Calculated properties

alpha-sodium disilicate was studied in r2SCAN+SOC, where its SOC-induced valence-band spin splitting equals 0.00 meV, its linear spin-splitting coefficient for holes equals 0.00 eV Å, its conduction-band spin splitting equals 0.00 meV and its CB spin-splitting coefficient α equals 0.00 eV Å.

ordered PdSn₀.₅Ge₀.₅ [Pmn2₁] was studied in r2SCAN, where its hyperbolic bandwidth equals 0.00 eV and its avg. Im ε_inter for λ from 800 to 2500 nm equals 30.